Computed values

Crystal & Symmetry & System & Method & Remark & Result \\
\hline
transition state for diffusion of N into the Al-terminated θ-CuAl2(001) surface & - & N overlayer of 5.5 nm⁻² (4/cell), least-bound adatom between its lowest-energy sites at depth ≤ 2.15 Å and at 2.15–5 Å, the rest remaining on the surface & rev-vdW-DF2 & - & vibrational frequency of N in the fixed host (lower of two modes across the path) 492 cm⁻¹; vibrational frequency of N in the fixed host (higher of two modes across the path) 700 cm⁻¹ \\
tetragonal SrTiO3 & I4/mcm & F on O's site next to Mg on Ti's site, charge 0, spin 1/2, on the O site with 4 Sr and 2 Ti at a mean 2.49 Å, about C1 symmetry, nucleus: F with 1 Mg at 2.02 Å, 1 Ti at 2.13 Å and 2 Sr at 2.63 Å, part of the defect, 2.84 Å from the atom with the most spin & r2SCAN on HSE06 geometries & this charge is never the stable one; some of the distortion may be the host's own & net spin on the atom (in its Voronoi cell) -0.001 electrons \\
bare 4H-SiC(11-20) & - & C atom (bonded to H and 2 C, and to Si of the surface; one of 2 alike) of intact adsorbed aniline, surface concentration Γ = 0.93 nm⁻² & r2SCAN+rVV10 & - & bond length C-H 1.09 Å; shortest bond length C-C 1.50 Å; longest bond length C-C 1.57 Å; bond length C-Si (to the surface) 1.91 Å; height above the adsorbate-free surface's top heavy atom 1.5 Å \\
aqueous process yielding Si(OH)2(CH2NH2)(OP(O)(OH)2) + SiH3(OH) from Si(OH)2(OSiH3)(CH2NH2) + H3PO4 & - & undissociated solutes at 1 mol L⁻¹ in pure water, no explicit solvent molecules & ωB97M-V/C-PCM//B3LYP-D4 & checked against only a few measurements & Gibbs energy of reaction at 25 °C -40.4 kJ/mol \\
CH3O on Ru(10-15) precovered with C10H14 (p-cymene) at 0.6 per nm² & - & 1.69 nm² cell, cymene: p-cymene & optB88-vdW//rev-vdW-DF2 & the same calculation in rev-vdW-DF2 missed its lab check on clean surfaces; the search may have missed a lower arrangement of the layer & formation energy (against CH4(g), H2O(g) and H2(g)) -0.15 eV \\
monoclinic Ga2O3 & - & Be atom occupying a Ga lattice site neighboring Li in an interstitial position (Be_Ga–Li_i), charge +1, spin 1/2, on the Ga site with 4 O at a mean 1.84 Å, about Cs symmetry, nucleus: O with 4 Ga at 1.89 to 2.11 Å, 2.63 Å from the atom with the most spin, mean of 2 alike & r2SCAN on HSE06 geometries & - & quadrupole coupling eQVzz/h of ¹⁷O -2.20 MHz; net spin on the atom (in its Voronoi cell) 0.049 electrons \\
hydroxylated m-HfO2(-111) (2.3 terminal OH and 2.3 μ-OH per nm²) & - & band of the Al-O stretch of O bonded to Al and two Hf (mixed with the skeletal bend at Hf bonded to C and six O; one mode per cell) at the reacting site after the step O-H* + AlMe3 → O-AlMe2* + CH4, 1.3 nm² per periodic cell & rev-vdW-DF2 & such values missed their lab check in r2SCAN+rVV10; the product may have lower forms & harmonic wavenumber 765 cm-1 \\
the gas-phase ligand exchange Ir(cod)Cp + AlCl3 → Ir(cod)Cl + AlCpCl2 & - & cod: 1,5-cyclooctadiene & collision-limit rate theory on r2SCAN-D4//ωB97X-D3(BJ) & not checked against measurements; no saddle was found, and the real rate may be far lower; one step's saddle wasn't found in DFT & log10 of an upper bound on the rate constant in cm³ molecule⁻¹ s⁻¹ (100 °C, high-pressure limit) -27.4; log10 of an upper bound on the rate constant in cm³ molecule⁻¹ s⁻¹ (200 °C, high-pressure limit) -23.2; log10 of an upper bound on the rate constant in cm³ molecule⁻¹ s⁻¹ (300 °C, high-pressure limit) -20.5; log10 of an upper bound on the rate constant in cm³ molecule⁻¹ s⁻¹ (400 °C, high-pressure limit) -18.6 \\
monoclinic (P21/c) HfO2 with Mg on 3.12% of the cation sites and Ta on 6.25% of the cation sites & - & stress-free, one quasi-random Hf29Ta2MgO64 cell & r2SCAN+rVV10 & not checked against measurements & shortest edge of the pseudocubic cell 5.077 Å; middle edge of the pseudocubic cell 5.170 Å; longest edge of the pseudocubic cell 5.253 Å \\
[Au(SO4)(OH)]2− in water & - & linear, singlet, ligand bound by 1 sulfuryl O; ligand, in any protonation state: sulfate & ωB97M-V/SMD//B3LYP-D4 with no outer waters & - & Wiberg bond order from Au to the ligand's sulfuryl O 0.33; Wiberg bond order from Au to hydroxide 0.45 \\
F at the Al(111)/TiN(111) coincidence interface with Ti-terminated TiN & - & most stable interstitial configuration, interfacial area of 0.90 nm² per solute, 13:12 surface-cell matching, rotated 16.1°, strains of -1.7% and -1.7% applied to TiN & r²SCAN & not checked against measurements; an idealized interface, with no sites tried inside the TiN & segregation energy from its most stable form, off the lattice sites beside an empty Al site, in bulk Al (negative if bound) -0.36 eV \\
Cl-doped MgZnO2 (Pmc2₁) with 1.56% of the O sites replaced by Cl (6.6×10²⁰ cm⁻³) & - & ordered alloy, periodic array of neutral dopants, site beside 2 Mg and 2 Zn, at the undoped r2SCAN lattice, site symmetry m & r²SCAN & not checked against measurements; another form is close in energy, and other methods may prefer it & lattice strain along a if the cell were freed 0.402 %; lattice strain along b if the cell were freed 0.471 %; lattice strain along c if the cell were freed 0.289 %; linear lattice strain per dopant density 5.85 Å³; calculated change in the band gap from the dopants' lattice strain alone -0.036 eV \\
a shorted capacitor of tetragonal (P4mm) PbTiO3 (001) on SrO-ended SrRuO3(001) and under Pt(001) & - & 17 cation planes thick, ending in TiO2, cubic perovskite SrRuO3 and fcc Pt strained to fit the film, abrupt single-domain model, polarized away from the top interface, reached by spontaneous reversal from the opposite polarity & r2SCAN+rVV10 & not checked against measurements; carriers spilled into the film in r2SCAN+rVV10, so barriers and fields reflect a pinned band edge, not the interface & out-of-plane electric field in the film (negative if it opposes the polarization) -3.2 MV/cm \\
one scandium atom incorporated on the zirconium sublattice of ZrSi2 at 4.3 Å below the silicon-terminated (021) face & - & in the c < a < b setting & BEEF-vdW on rescaled rev-vdW-DF2 geometries & the same calculation in rev-vdW-DF2 missed its lab check on pure metals & substitution energy (Sc taken from solid Sc, Zr returned to solid Zr) 0.44 eV; segregation energy (from the like site 4.6 Å deep, negative if this site is favored) 0.05 eV \\
bilayer of H-MoSeTe (Se-Mo-Te from the bottom) in AbA CbC stacking & - & stacking order: bottom → top, anions: uppercase & r2SCAN+rVV10 & - & interlayer spacing between the facing atomic planes 3.502 Å; interlayer shear mode of rigid layers 10.6 cm-1; interlayer breathing mode of rigid layers 24.1 cm-1 \\
α-Al2O3 & R-3c & vanadium atom occupying an Al lattice site, charge -1, spin 3/2, about C3 symmetry, nucleus: Al with 6 O at 1.84 to 2.01 Å, 2.78 Å from the atom with the most spin, mean of 3 alike & DD-PBE0 on HSE06 geometries & - & quadrupole coupling eQVzz/h of ²⁷Al 1.71 MHz; net spin on the atom (in its Voronoi cell) 0.004 electrons \\